With optB88-vdW//r²SCAN+rVV10, we obtain for the reaction NH3 → NH2* + H* on bare Mo(110) (1.12 nm² cell) (remark: not checked against measurements) a reaction energy (from the separated reactants to the adsorbed products, with the surface annealed) of -1.96 eV. Calculations on the reaction CH3CH2OH* + F* → CH3CH2O* + HF* on the Ru(0001) surface with r²SCAN+rVV10//rev-vdW-DF2 (remark: not checked against measurements) yield a reaction energy (each species adsorbed separately) of 0.11 eV.